IrRuLaAsP in C222$_{1}$ / OFR2 (remark: doubtful: it includes the strain energy of another functional's geometry) / mixing energy relative to LaRuIrAs$_{2}$ and LaRuIrP$_{2}$ in the I$\bar{4}$m2 structure: -3.221 meV atom⁻¹
ordered LaRuIrAs$_{1.5}$P$_{0.5}$ in C2 / OFR2 (remark: doubtful: it includes the strain energy of another functional's geometry) / mixing energy relative to LaRuIrAs$_{2}$ and LaRuIrP$_{2}$ in the I$\bar{4}$m2 structure: -2.146 meV atom⁻¹